Relaxed structures from a DFT study of an O vacancy near the interface of HfO2/SiO2 on Si(110)

They can include metastable forms and reference structures, such as a clean host or a free molecule. Learned potentials proposed many of the starting structures, and made any amorphous part.

A periodic cell (H4Hf34O129Si122, charge +2), relaxed in r2SCAN:
289
Lattice="10.8885 0 0 0 11.549 0 -0.6497 0.8591 35.8661" pbc="T T T"
Si 2.397 5.829 0.158
Si 8.016 5.993 0.244
Si 2.537 9.856 0.23
Si 6.762 3.948 0.327
Si 1.188 7.891 0.308
Si 6.715 7.97 0.258
Si 7.92 10.025 0.346
Si 6.512 0.362 0.534
Si 8.106 2.045 0.53
Si 2.589 2.117 0.478
Si 1.108 3.92 0.542
Si 1.23 0.214 0.559
Si 3.935 5.949 2.073
Si 5.314 7.895 2.181
Si 3.897 9.787 2.203
Si 5.366 4.058 2.267
Si 9.345 5.964 2.251
Si 10.739 7.896 2.288
Si 9.34 9.832 2.282
Si 5.194 0.188 2.413
Si 10.763 0.158 2.448
Si 9.44 2.089 2.43
Si 3.951 2.166 2.374
Si 10.702 4.043 2.453
Si 2.611 5.972 4.116
Si 6.674 4.061 4.225
Si 8.026 5.981 4.199
Si 1.207 7.875 4.222
Si 6.631 7.874 4.161
Si 2.585 9.778 4.183
Si 8.008 9.787 4.228
Si 1.265 0.17 4.292
Si 6.655 0.166 4.26
Si 2.563 2.142 4.263
Si 7.992 2.106 4.266
Si 1.229 4.074 4.307
Si 5.309 4.05 6.145
Si 3.933 5.964 6.104
Si 9.385 5.971 6.133
Si 5.303 7.873 6.102
Si 3.954 9.792 6.115
Si 5.303 0.177 6.177
Si 10.74 0.176 6.15
Si 3.961 2.119 6.152
Si 9.391 2.115 6.172
Si 10.748 4.053 6.221
Si 10.764 7.875 6.178
Si 9.383 9.792 6.163
Si 8.033 5.969 8.05
Si 6.653 7.87 8.028
Si 2.598 9.799 8.047
Si 1.245 11.719 8.019
Si 2.589 2.109 8.057
Si 8.041 2.115 8.106
Si 6.678 4.038 8.071
Si 2.602 5.951 8.084
Si 1.24 7.881 8.116
Si 8.011 9.788 8.099
Si 6.671 11.737 8.101
Si 1.233 4.035 8.15
Si 9.433 5.97 9.943
Si 5.296 7.882 9.947
Si -0.155 11.695 9.874
Si 3.932 2.12 9.986
Si 9.441 2.095 10.017
Si 5.329 4.01 10.007
Si 3.962 5.93 10.038
Si 3.957 9.808 9.979
Si 9.385 9.795 10.034
Si 5.306 11.733 10.022
Si -0.126 4.057 10.095
Si -0.106 7.889 10.069
Si 1.206 11.685 11.725
Si 2.372 2.16 11.772
Si 6.833 3.96 11.84
Si 8.052 5.957 11.8
Si 6.72 7.872 11.804
Si 2.646 9.81 11.942
Si 8.121 2.015 11.961
Si 2.661 5.942 12.037
Si 1.34 7.856 11.975
Si 8.059 9.832 12.015
Si 6.65 11.734 11.962
Si 1.098 4.1 12.145
Si 3.87 2.209 13.466
Si 5.369 3.991 13.612
Si 0.047 0.334 13.714
Si 5.593 8.001 13.821
Si 4.07 9.772 13.844
Si 9.693 9.889 13.806
Si 5.154 11.858 13.782
Si 8.987 5.695 13.893
Si 4.181 5.966 13.884
Si 9.316 1.944 14.011
Si 0.15 8.045 13.984
Si 10.489 3.958 14.116
O 9.96 6.898 14.443
O 1.415 0.618 14.626
H 7.84 5.555 14.835
O 6.879 8.419 14.819
H 5.763 0.75 15.042
O 3.117 2.572 15.185
O 8.383 1.635 15.337
O 5.505 3.729 15.292
O 3.441 5.341 15.283
O 3.305 9.422 15.278
O 0.22 4.222 15.649
O 9.301 9.436 15.61
Si 2.212 1.281 15.845
Si 4.016 3.951 15.927
O 7.224 10.861 15.884
Si 7.581 9.295 15.988
Si 0.13 8.97 16.144
O 3.269 11.774 16.44
Si 7.854 0.681 16.546
O 1.216 10.106 16.616
Si 2.868 10.204 16.618
O 1.165 1.64 16.97
Si -0.179 4.518 17.193
O 9.359 5.413 17.332
O 6.707 1.44 17.394
O 7.184 8.642 17.364
O 3.841 3.789 17.467
O -0.138 8.204 17.514
O 9.058 11.749 17.52
O 1.042 5.278 17.931
O 3.639 9.652 17.909
O 10.42 3.162 18.045
Si 0.658 2.079 18.44
O 6.999 6.084 18.582
Si 8.583 5.903 18.657
Si 6.575 1.893 18.967
O 8.997 7.455 19.092
Si 10.496 8.118 19.118
O 7.273 3.315 19.211
O 1.975 2.524 19.264
Hf 6.789 8.156 19.26
Hf 9.299 11.26 19.433
O 0.107 0.989 19.526
O 5.047 2.04 19.491
Hf 3.753 3.667 19.477
Si 1.267 5.607 19.529
Si 4.076 9.468 19.481
O 4.58 7.894 19.62
O 7.974 9.731 19.738
O 7.419 0.754 19.819
O 2.835 5.574 19.836
O 0.662 7.108 19.782
O 10.523 9.538 19.896
O 5.545 10.056 19.94
O 8.939 5.129 20.042
O 0.518 4.522 20.449
O 2.895 10.085 20.355
O 5.03 4.892 20.512
Hf 6.977 4.639 20.66
O 6.673 6.866 20.949
Hf 1.726 1.486 21.231
O 3.248 2.892 21.288
Hf 6.954 10.843 21.317
Hf 4.381 6.687 21.401
O 9.054 11.402 21.469
Hf 10.049 4.797 21.878
O 6.373 3.069 21.952
O 9.52 7.495 22.049
O 2.984 8.025 22.019
O 0.708 11.26 22.017
O 3.172 0.543 22.233
Hf 9.965 9.489 22.166
Hf 2.439 10.036 22.313
Hf 4.667 2.103 22.434
O 7.699 9.271 22.354
O 7.996 5.105 22.495
O 5.679 11.801 22.516
O 9.433 2.98 22.603
O 3.312 5.638 22.809
Hf 7.68 7.221 22.759
O 0.983 2.247 22.857
O 0.458 5.611 23.005
O 0.861 8.836 23.014
O 5.547 7.415 23.074
Hf 10.081 0.953 23.233
Hf 1.721 7.019 23.485
Hf 7.582 3.024 23.639
O 9.633 10.511 23.817
O 8.214 1.147 23.883
O 3.61 3.045 23.888
O 3.783 9.952 23.864
O 5.888 4.742 24.404
O 5.826 1.911 24.481
Hf 3.924 4.957 24.605
O 6.341 10.006 24.647
Hf 5.008 11.531 24.584
O 8.255 6.872 24.725
Hf 4.913 8.422 24.682
Hf 1.881 2.322 24.83
O 3.293 7.146 24.85
O 0.161 1.113 25.003
O 3.177 0.76 25.285
O 1.973 4.32 25.358
O 0.638 6.812 25.374
Hf 8.293 10.437 25.47
O 7.85 3.512 25.577
Hf 7.102 5.458 25.979
O 5.791 7.056 26.042
O 9.873 9.274 26.016
Hf 9.766 7.372 26.101
O 8.825 11.98 26.473
Hf 6.337 2.336 26.606
O 5.492 11.827 26.57
O 3.795 5.466 26.711
O 4.54 9.277 26.659
O 1.555 2.003 26.908
Hf 1.645 5.687 26.894
Hf -0.142 12.019 27.042
O 7.424 9.604 27.077
O 4.334 2.535 27.156
O 6.119 4.3 27.293
O 8.552 6.119 27.275
Hf 3.219 0.754 27.406
O 1.685 10.817 27.394
Hf 4.413 7.367 27.538
O 0.071 4.601 27.602
O 2.417 7.583 27.657
O -0.12 7.332 27.946
Hf 5.831 10.17 27.963
Hf 1.047 9.031 28.276
O 6.805 1.9 28.438
Hf 4.352 4.171 28.403
O -0.478 1.698 28.479
O 2.402 4.496 28.5
O 10.293 10.392 28.478
Hf 0.968 3 28.754
O 4.331 11.434 28.944
Hf 9.701 5.658 28.968
O 5.4 8.495 28.991
O 4.854 6.042 29.064
O 2.581 1.755 29.254
O 7.899 11.369 29.392
O 8.174 4.654 29.746
Si 7.261 1.26 29.838
Si 9.311 10.626 29.755
O 0.128 4.359 30.137
O 1.625 8.961 30.1
O 4.6 3.278 30.303
O 8.806 9.217 30.276
Hf 4.068 1.112 30.559
O 8.324 2.2 30.587
O 9.691 6.839 30.558
Hf 5.303 7.165 30.698
O 6.009 0.955 30.805
O 10.178 11.443 30.837
Si 8.115 3.74 31.072
O 7.153 7.41 31.213
Si 8.684 7.911 31.203
O 3.914 8.37 31.34
O 0.341 2.276 31.523
Si 2.321 8.445 31.49
Si -0.009 3.869 31.694
Si 5.123 4.001 31.713
O 4.739 5.545 31.745
O 6.723 3.859 31.87
O 1.748 6.979 31.878
Si -0.324 0.867 32.05
O 9.334 4.074 32.114
O 3.258 11.704 32.069
O 1.056 4.595 32.668
O 9.058 8.386 32.707
O 1.947 9.446 32.694
O 4.388 3.033 32.813
O 9.237 1.144 32.923
O 0.793 11.734 32.978
Si 2.218 10.99 33.086
Si 1.256 6.143 33.161
O -0.207 6.593 33.655
Si 9.581 7.69 34.048
Si 4.346 3.018 34.444
O 2.253 6.364 34.447
Si 8.979 1.156 34.506
O 2.68 10.975 34.654
O 8.388 6.917 34.824
O 8.167 2.493 34.947
O 2.805 3.039 34.933
O 5.113 4.373 34.936
H 5.147 8.816 34.945
O 8.215 11.329 34.925
O 5.034 1.659 35.017
O -0.629 8.817 34.997
O -0.464 1.254 35.188
H -0.5 4.6 35.281

A periodic cell (H4Hf34O129Si122, charge +2), relaxed in HSE06:
289
Lattice="10.8885 0 0 0 11.549 0 -0.6497 0.8591 35.8661" pbc="T T T"
Si 2.404 5.83 0.175
Si 2.547 9.85 0.24
Si 6.775 3.947 0.349
Si 8.021 5.993 0.269
Si 1.191 7.889 0.319
Si 6.724 7.97 0.273
Si 7.923 10.027 0.355
Si 6.522 0.368 0.545
Si 8.12 2.043 0.545
Si 2.598 2.114 0.495
Si 1.242 0.208 0.572
Si 1.123 3.919 0.562
Si 3.947 5.946 2.078
Si 5.322 7.892 2.189
Si 3.911 9.784 2.207
Si 5.373 4.053 2.277
Si 9.357 5.963 2.261
Si 10.743 7.898 2.286
Si 9.35 9.834 2.284
Si 5.203 0.186 2.42
Si 9.456 2.087 2.441
Si 3.96 2.161 2.387
Si 10.775 0.155 2.459
Si 10.712 4.043 2.464
Si 2.623 5.969 4.111
Si 6.686 4.056 4.227
Si 8.034 5.977 4.198
Si 1.222 7.873 4.202
Si 6.643 7.872 4.161
Si 2.598 9.775 4.18
Si 8.017 9.786 4.224
Si 1.28 0.166 4.296
Si 6.668 0.164 4.258
Si 2.571 2.139 4.268
Si 8.004 2.102 4.269
Si 1.243 4.073 4.31
Si 10.754 0.173 6.147
Si 3.971 2.114 6.148
Si 5.318 4.042 6.138
Si 3.949 5.958 6.09
Si 9.399 5.966 6.118
Si 5.314 7.87 6.097
Si 10.774 7.872 6.138
Si 3.97 9.791 6.107
Si 9.398 9.79 6.148
Si 5.315 0.176 6.168
Si 9.408 2.111 6.168
Si 10.76 4.049 6.218
Si 8.038 5.956 8.021
Si 1.258 7.877 8.049
Si 6.67 7.866 8.014
Si 2.613 9.798 8.033
Si 1.261 11.718 8.012
Si 2.604 2.107 8.053
Si 8.059 2.109 8.097
Si 1.248 4.031 8.14
Si 6.692 4.025 8.055
Si 2.617 5.945 8.061
Si 8.023 9.787 8.076
Si 6.688 11.735 8.085
Si 9.439 5.955 9.899
Si 5.313 7.878 9.927
Si -0.143 11.692 9.861
Si 3.953 2.116 9.976
Si 9.455 2.093 10.01
Si 5.355 4.003 9.993
Si 3.992 5.922 10.001
Si -0.102 7.875 9.962
Si 3.975 9.805 9.964
Si 9.401 9.789 9.998
Si 5.323 11.731 10
Si -0.108 4.053 10.082
Si 1.225 11.672 11.707
Si 2.397 2.145 11.761
Si 6.848 3.96 11.836
Si 8.071 5.948 11.766
Si 1.347 7.837 11.82
Si 6.74 7.864 11.78
Si 2.645 9.786 11.908
Si 6.662 11.736 11.938
Si 8.133 2.019 11.954
Si 2.686 5.942 11.978
Si 8.061 9.831 11.972
Si 1.14 4.098 12.121
Si 3.884 2.189 13.473
Si 5.366 3.988 13.595
Si -0.059 7.768 13.641
Si 9.299 6.003 13.72
Si 9.713 9.797 13.729
Si 0.057 11.859 13.692
Si 4.184 5.966 13.844
Si 5.612 7.998 13.795
Si 4.066 9.745 13.812
Si 5.163 11.824 13.757
Si 9.355 2 13.992
Si 10.539 4.069 14.101
O 1.405 0.621 14.616
O 6.883 8.45 14.804
H 8.392 6.208 14.883
H 5.791 0.639 15.033
O 3.131 2.55 15.176
O 3.43 5.335 15.228
O 0.629 7.863 15.172
O 8.465 1.662 15.338
O 5.499 3.746 15.276
O 3.352 9.405 15.267
O 9.389 9.334 15.581
O 0.215 4.268 15.659
Si 2.211 1.266 15.836
O 7.368 10.859 15.845
Si 4.006 3.963 15.899
Si 7.629 9.28 15.971
Si 0.082 8.909 16.257
O 3.243 11.737 16.423
Si 7.944 0.69 16.533
O 1.197 10.054 16.545
Si 2.848 10.165 16.587
O 1.18 1.639 16.97
Si -0.174 4.543 17.207
O 7.236 8.639 17.35
O 6.774 1.434 17.36
O 3.809 3.834 17.438
O 9.369 5.443 17.365
O 9.118 11.757 17.534
O -0.207 8.303 17.674
O 3.583 9.634 17.91
O 10.435 3.17 18.029
O 1.031 5.302 17.964
Si 0.659 2.079 18.434
O 6.994 6.089 18.576
Si 8.572 5.902 18.684
Si 6.589 1.896 18.922
O 7.282 3.311 19.209
O 8.959 7.445 19.18
Hf 6.777 8.16 19.249
O 1.968 2.526 19.265
Si 10.448 8.119 19.253
O 5.047 2.059 19.374
Hf 3.75 3.66 19.447
O 0.104 0.999 19.529
Si 4.054 9.465 19.473
Hf 9.287 11.271 19.458
Si 1.249 5.603 19.564
O 4.559 7.895 19.613
O 7.955 9.748 19.721
O 7.404 0.755 19.802
O 2.815 5.574 19.865
O 0.626 7.091 19.856
O 5.532 10.045 19.912
O 10.487 9.534 20.028
O 8.921 5.112 20.056
O 2.899 10.095 20.369
O 0.499 4.505 20.465
O 5.014 4.89 20.491
Hf 6.953 4.627 20.658
O 6.644 6.869 20.943
Hf 1.715 1.494 21.242
O 3.275 2.857 21.259
Hf 6.93 10.845 21.308
Hf 4.348 6.682 21.389
O 9.018 11.413 21.488
Hf 10.031 4.798 21.89
O 6.347 3.069 21.958
O 2.967 8.031 22.026
O 0.69 11.28 22.035
O 9.497 7.515 22.095
Hf 9.938 9.505 22.215
O 3.147 0.549 22.269
O 7.669 9.276 22.347
Hf 2.421 10.046 22.323
Hf 4.649 2.103 22.468
O 7.97 5.109 22.487
O 5.66 11.799 22.52
O 9.416 3.002 22.634
O 3.295 5.647 22.814
Hf 7.647 7.219 22.756
O 0.968 2.259 22.862
O 0.442 5.627 23
O 0.851 8.854 23.037
O 5.526 7.414 23.076
Hf 10.059 0.973 23.261
Hf 1.707 7.028 23.486
Hf 7.557 3.039 23.649
O 8.194 1.181 23.893
O 3.584 3.062 23.891
O 3.766 9.951 23.876
O 9.607 10.546 23.853
O 5.864 4.744 24.423
O 5.795 1.909 24.489
Hf 3.9 4.972 24.615
Hf 4.982 11.527 24.595
O 8.227 6.846 24.726
Hf 4.896 8.418 24.685
O 6.319 10.006 24.669
Hf 1.865 2.336 24.839
O 3.279 7.141 24.854
O 0.149 1.144 25.019
O 3.16 0.776 25.296
O 1.966 4.329 25.372
O 0.633 6.801 25.375
Hf 8.269 10.426 25.509
O 7.814 3.515 25.59
Hf 7.073 5.458 25.991
O 9.814 9.229 26.017
O 5.77 7.062 26.051
Hf 9.752 7.333 26.092
O 8.837 11.97 26.477
Hf 6.308 2.343 26.62
O 5.449 11.833 26.58
O 3.779 5.471 26.727
O 4.512 9.271 26.66
O 1.546 2.014 26.922
Hf 1.632 5.697 26.91
O 7.389 9.642 27.124
Hf -0.145 12.038 27.057
O 4.32 2.543 27.187
O 6.098 4.299 27.313
O 8.542 6.11 27.276
Hf 3.199 0.771 27.417
O 1.667 10.822 27.401
Hf 4.392 7.367 27.548
O 0.061 4.609 27.618
O 2.4 7.587 27.66
O -0.124 7.323 27.936
Hf 5.773 10.176 27.97
Hf 1.032 9.033 28.285
O 6.812 1.887 28.434
Hf 4.336 4.185 28.426
O -0.48 1.714 28.491
O 2.388 4.51 28.515
O 10.295 10.402 28.498
Hf 0.959 3.016 28.767
Hf 9.687 5.667 28.979
O 5.355 8.503 29
O 4.303 11.442 28.954
O 4.839 6.055 29.077
O 2.575 1.772 29.268
O 7.935 11.398 29.433
Si 7.265 1.273 29.845
O 8.164 4.672 29.766
Si 9.337 10.656 29.79
O 0.113 4.373 30.149
O 1.627 8.949 30.099
O 4.593 3.291 30.328
O 8.836 9.259 30.332
O 9.663 6.865 30.549
Hf 4.064 1.125 30.569
O 8.306 2.225 30.605
Hf 5.291 7.184 30.71
O 6.002 0.961 30.791
O 10.226 11.469 30.855
Si 8.106 3.761 31.089
O 7.138 7.464 31.208
Si 8.676 7.935 31.22
O 3.902 8.377 31.364
O 0.34 2.305 31.545
Si 2.311 8.46 31.5
Si -0.018 3.892 31.708
Si 5.12 4.019 31.733
O 4.74 5.56 31.754
O 6.718 3.883 31.886
O 1.733 7.005 31.909
Si -0.304 0.89 32.076
O 9.327 4.095 32.126
O 3.276 11.721 32.089
O 1.052 4.616 32.673
O 9.047 8.365 32.734
O 1.934 9.481 32.68
O 4.394 3.056 32.839
O 9.252 1.145 32.944
O 0.823 11.781 33.002
Si 2.232 11.01 33.099
Si 1.253 6.156 33.185
O -0.207 6.588 33.689
Si 9.579 7.683 34.073
Si 8.984 1.15 34.524
Si 4.359 3.03 34.468
O 2.254 6.372 34.465
O 2.689 10.96 34.666
O 8.39 6.916 34.851
O 8.205 11.33 34.928
O 5.048 1.671 35.033
O 8.184 2.49 34.969
O 2.822 3.047 34.96
O 5.128 4.38 34.96
O -0.622 8.812 35.008
H 5.165 8.812 34.954
O -0.467 1.228 35.217
H -0.481 4.599 35.3

A periodic cell (H4Hf34O129Si122, charge +1, net moment 1 μB), relaxed in HSE06:
289
Lattice="10.8885 0 0 0 11.549 0 -0.6497 0.8591 35.8661" pbc="T T T"
Si 2.375 5.833 0.189
Si 8 5.976 0.278
Si 1.159 7.889 0.335
Si 6.682 7.944 0.267
Si 2.532 9.84 0.251
Si 7.871 10.01 0.332
Si 6.745 3.937 0.36
Si 6.472 0.354 0.522
Si 8.08 2.019 0.527
Si 2.564 2.11 0.457
Si 1.086 3.915 0.538
Si 1.214 0.195 0.571
Si 3.899 5.929 2.093
Si 5.277 7.871 2.19
Si 3.863 9.764 2.227
Si 5.325 4.034 2.28
Si 9.312 5.947 2.274
Si 10.692 7.886 2.291
Si 9.298 9.821 2.265
Si 5.151 0.172 2.4
Si 3.902 2.145 2.371
Si 9.411 2.063 2.427
Si 10.666 4.021 2.443
Si 10.738 0.135 2.459
Si 2.555 5.946 4.113
Si 6.606 0.144 4.24
Si 6.627 4.031 4.233
Si 7.974 5.954 4.207
Si 1.155 7.851 4.213
Si 6.585 7.851 4.166
Si 2.533 9.752 4.194
Si 7.96 9.767 4.205
Si 1.214 0.143 4.312
Si 2.505 2.117 4.255
Si 7.95 2.078 4.258
Si 1.173 4.049 4.303
Si 5.236 0.149 6.14
Si 3.894 2.087 6.141
Si 5.242 4.015 6.135
Si 3.873 5.931 6.092
Si 9.32 5.94 6.137
Si 5.237 7.842 6.096
Si 10.701 7.845 6.15
Si 3.893 9.763 6.121
Si 9.322 9.762 6.139
Si 9.331 2.082 6.174
Si 10.683 4.021 6.21
Si 10.683 11.693 6.164
Si 2.522 2.077 8.049
Si 7.939 5.93 8.036
Si 6.563 7.834 8.027
Si 1.179 11.684 8.04
Si 7.954 2.076 8.091
Si 1.164 4 8.13
Si 6.594 3.997 8.061
Si 2.538 5.911 8.062
Si 1.178 7.843 8.067
Si 7.926 9.75 8.051
Si 2.535 9.763 8.055
Si 6.59 11.698 8.054
Si 9.337 5.928 9.915
Si 10.623 11.655 9.866
Si 3.855 2.08 9.984
Si 9.346 2.059 10
Si 5.271 3.97 10.013
Si 10.664 4.014 10.048
Si 3.883 5.878 10.022
Si 5.214 7.833 9.959
Si 10.687 7.843 9.97
Si 9.287 9.742 9.968
Si 3.868 9.767 10.007
Si 5.223 11.691 9.965
Si 2.242 2.092 11.738
Si 6.796 3.931 11.845
Si 8.023 5.932 11.827
Si 6.647 7.816 11.811
Si 1.028 11.646 11.76
Si 6.616 11.691 11.846
Si 1.193 7.804 11.868
Si 2.456 9.779 11.916
Si 7.997 9.771 11.949
Si 8.07 1.972 11.976
Si 2.501 5.877 11.963
Si 0.969 4.028 12.097
Si 3.771 2.155 13.399
Si 5.251 3.951 13.54
Si 5.088 11.813 13.602
Si 5.313 7.914 13.712
Si 3.953 9.774 13.733
Si 3.987 5.875 13.807
Si 9.251 5.997 13.81
Si -0.099 7.79 13.791
Si -0.081 11.705 13.806
Si 9.476 9.695 13.852
Si 9.208 1.872 14.092
Si 10.386 3.977 14.105
O 1.374 0.387 14.65
H 5.736 0.639 14.859
H 8.271 6.18 14.918
O 6.265 8.366 14.966
O 3.026 2.482 15.127
O 5.414 3.671 15.21
O 3.321 5.232 15.235
O 0.779 7.944 15.224
O 8.681 9.313 15.253
O 3.586 9.516 15.332
O 8.188 1.505 15.35
O 0.203 4.174 15.608
Si 2.171 1.157 15.808
Si 3.935 3.859 15.867
Si 7.208 9.252 15.929
O 6.837 10.826 16.102
Si 0.506 9.16 16.286
O 3.329 11.825 16.473
Si 7.623 0.617 16.61
Si 3.291 10.22 16.741
O 1.071 1.495 16.897
Si -0.146 4.489 17.148
O 1.794 9.73 17.1
O 9.414 5.398 17.342
O 7.106 8.53 17.343
O 3.842 3.694 17.42
O 6.548 1.448 17.512
O 10.465 8.658 17.507
O 8.859 11.719 17.555
O 1.091 5.251 17.847
O 10.434 3.141 17.995
O 4.264 9.91 17.982
Si 0.615 2 18.355
O 7.07 5.984 18.609
Si 8.655 5.824 18.687
Si 6.529 1.877 19.086
O 1.942 2.463 19.148
O 9.038 7.392 19.108
Si 10.455 8.224 19.051
Hf 6.869 8.014 19.195
O 7.265 3.277 19.27
Hf 3.657 3.777 19.424
Si 1.298 5.729 19.405
Hf 9.181 11.221 19.442
O 0.035 0.951 19.464
O 0.75 7.256 19.515
Si 4.203 9.563 19.581
O 2.876 5.666 19.682
O 4.782 7.999 19.656
O 5.035 2.1 19.763
O 7.794 9.713 19.778
O 7.347 0.724 19.927
O 10.396 9.535 19.992
O 8.97 5.05 20.068
O 2.765 9.891 20.186
O 0.557 4.732 20.41
O 5.028 4.873 20.521
O 5.328 10.272 20.494
Hf 7.005 4.618 20.711
O 6.722 6.793 20.994
Hf 1.671 1.464 21.101
O 3.057 3.004 21.185
Hf 4.527 6.733 21.437
Hf 6.961 10.836 21.5
O 9.076 11.373 21.483
O 3.228 12.071 21.84
Hf 10.117 4.846 21.911
Hf 4.651 2.14 22.021
O 6.434 3.114 22.035
O 3.106 8.027 22.029
O 0.751 11.246 21.982
O 9.598 7.436 22.076
Hf 10.019 9.476 22.194
Hf 2.509 10.038 22.187
O 8.076 5.106 22.519
O 7.825 9.243 22.457
O 5.719 12.013 22.602
O 9.518 3.011 22.652
O 1.061 2.188 22.82
O 3.446 5.646 22.794
Hf 7.762 7.186 22.804
O 0.585 5.596 23.023
O 0.959 8.828 22.958
O 5.644 7.472 23.093
Hf 10.158 0.953 23.233
Hf 1.822 7.032 23.481
O 3.797 2.944 23.734
Hf 7.641 3.016 23.724
O 3.847 10.056 23.769
O 9.757 10.54 23.845
O 8.288 1.119 23.861
O 6.014 4.752 24.439
Hf 4.047 4.887 24.537
O 6.362 10.143 24.634
Hf 5.052 11.709 24.585
Hf 1.96 2.324 24.748
Hf 4.935 8.534 24.652
O 6.086 1.93 24.764
O 8.36 6.824 24.751
O 3.382 7.164 24.841
O 0.242 1.169 24.999
O 3.204 0.807 25.255
O 2.126 4.307 25.277
O 0.729 6.838 25.378
Hf 8.337 10.527 25.455
O 7.99 3.584 25.637
Hf 7.183 5.498 26.016
O 5.892 7.127 26.013
O 9.82 9.264 26.008
Hf 9.847 7.376 26.128
O 8.929 12.044 26.468
O 4.552 9.277 26.614
O 5.352 11.838 26.636
Hf 6.483 2.386 26.72
O 3.924 5.45 26.657
Hf 1.785 5.697 26.822
O 1.645 2.065 26.88
Hf -0.049 12.087 27.045
O 7.422 9.805 27.094
O 4.448 2.587 27.197
O 8.628 6.167 27.317
Hf 3.302 0.822 27.409
O 6.256 4.319 27.385
O 1.771 10.864 27.379
Hf 4.483 7.373 27.477
O 0.18 4.692 27.583
O 2.475 7.572 27.615
Hf 5.78 10.226 27.938
O -0.09 7.437 27.988
Hf 1.143 9.069 28.275
Hf 4.44 4.209 28.424
O 6.872 1.724 28.509
O -0.382 1.775 28.472
O 2.498 4.566 28.474
O -0.469 10.477 28.493
Hf 1.071 3.066 28.706
Hf 9.795 5.694 28.985
O 4.925 6.09 29.036
O 5.37 8.534 28.956
O 4.336 11.46 29.004
O 2.665 1.839 29.259
O 8.059 11.339 29.619
O 8.276 4.65 29.734
Si 9.516 10.671 29.835
Si 7.339 1.205 29.951
O 0.214 4.353 30.139
O 1.752 8.973 30.083
O 4.695 3.312 30.32
O 9.181 9.216 30.35
Hf 4.126 1.154 30.594
O 8.364 2.221 30.644
O 9.749 6.787 30.63
Hf 5.365 7.237 30.656
O 6.055 0.937 30.885
O -0.475 11.504 30.878
Si 8.186 3.772 31.077
O 7.228 7.558 31.055
Si 8.785 7.928 31.21
O 3.992 8.405 31.393
Si 2.399 8.499 31.505
O 0.42 2.328 31.652
Si 0.06 3.912 31.71
Si 5.201 4.058 31.722
O 4.837 5.603 31.716
O 6.799 3.922 31.88
O 1.792 7.059 31.928
Si -0.224 0.91 32.138
O 9.401 4.118 32.114
O 3.308 11.789 32.13
O 1.113 4.67 32.668
O 1.995 9.531 32.664
O 4.436 3.108 32.818
O 9.005 8.336 32.76
O 9.28 1.107 32.944
Si 2.287 11.043 33.139
O 0.87 11.807 33.111
Si 1.288 6.205 33.189
O -0.182 6.619 33.688
Si 9.57 7.67 34.092
Si 4.343 3.048 34.445
Si 8.941 1.124 34.512
O 2.266 6.409 34.487
O 2.737 10.935 34.707
O 8.131 2.466 34.94
O 2.799 3.049 34.924
O 8.4 6.88 34.88
H 5.124 8.771 34.949
O 8.14 11.309 34.892
O 5.019 1.68 35.003
O 5.096 4.394 34.966
O 10.235 8.816 35.022
O -0.541 1.199 35.259
H -0.514 4.606 35.271
